Compound & Symmetry & Case & Functional & Cubic-to-harmonic force ratio in percent at classical thermal displacements & Percent 4-phonon contribution to τ⁻¹ of heat-carrying phonons & Percent of lattice heat conduction due to interband phonon tunneling \\
\hline
In3AlP4 & P-43m & at 600 K & r²SCAN & 23 & 28 & 1 \\
ZrPO4F & C2/c & at T = 300 K & r²SCAN & 14 & 19 & 6 \\
Ba3HfSn2O9 & P-3m1 & at 300 K & r²SCAN & 14 & 10 & 8 \\
CrP2S7 & C2 & at 300 K & r2SCAN+rVV10 & 18 & 34 & 19 \\
ZrLa2SrO6 & R3 & at T = 300 K & r²SCAN & 15 & 4 & 7 \\
InPSe2S2 & P1 & at T = 300 K & r2SCAN+rVV10 & 17 & 13 & 1 \\
hexagonal In2ZnS4 & P-3m1 & at T = 300 K & r2SCAN+rVV10 & 20 & 12 & 3 \\
CrSO4F & C2/c & at T = 300 K & r2SCAN+U & 13 & 21 & 6 \\
VP2O7 & Fdd2 & at 300 K & r2SCAN+U & 13 & 25 & 18 \\
CrNiO4 & Cmcm & at T = 600 K & r2SCAN+U & 20 & 10 & 6 \\
RbErZnTe3 & Cmcm & at 300 K & r2SCAN+rVV10 & 22 & 12 & 7 \\
GaHo3O6 & Cmc21 & at T = 600 K & r²SCAN & 22 & 10 & 17 \\